Computed values

low quartz (silicon dioxide), defect pair of Ge at the Si position and N at the O position (GeSi–NO), charge +1, spin 1, about C1 symmetry, nucleus: O with 2 Si at 1.58 to 1.63 Å, 2.65 Å from the atom with the most spin
functional: r2SCAN on HSE06 geometries
remark: in a test radical the isotropic part was over 25% off the all-electron value
isotropic part of the ¹⁷O hyperfine tensor: -4.78 MHz
¹⁷O dipolar hyperfine coupling T (A∥ = a_iso + 2T): -3.35 MHz